Calculated properties

Crystal & Space group & Method & Density of states within about 0.4 eV of the Fermi level [states/eV per atom] \\
\hline
NiPd3Pt4Sn4 & Cm & PBEsol & 0.344 \\